compound	system	method	remark	result
aqueous conversion of [Zn(CH2N5)2(H2O)4] (octahedral, singlet, ligand bound by 2 ring N) to [Zn(CH2N5)2(H2O)3] (trigonal bipyramidal, singlet, ligand bound by 2 ring N)	balanced by liquid water; ligand, in any protonation state: 5-aminotetrazolate	r2SCAN-D4/SMD//B3LYP-D4 with no outer waters	not checked against measurements	standard Gibbs energy change at 25 °C -0.6 kJ/mol
aqueous Si-Sn scission with OH⁻ as the etching species (SiF3-SnH3 cluster for SiGeSn)	3 added explicit waters, c(etchant) = 1 mol/L, along the associative path	ωB97M-V/SMD//B3LYP-D4	this method missed its lab check	Gibbs energy of the reactant complex relative to the separated reactants (25 °C) 35.8 kJ/mol; Gibbs energy of the first intermediate relative to the separated reactants (adduct, 25 °C) -68.1 kJ/mol; Gibbs energy of the second transition state relative to the separated reactants (Si-Sn breaks, 25 °C) -49.6 kJ/mol; Gibbs energy of the second intermediate relative to the separated reactants (with the bond broken and a new group on the center, 25 °C) -69.5 kJ/mol; Gibbs energy of the third transition state relative to the separated reactants (Si-O forms, 25 °C) -66.0 kJ/mol; Gibbs energy of the third intermediate relative to the separated reactants (with the bond broken and a new group on the center, 25 °C) -77.9 kJ/mol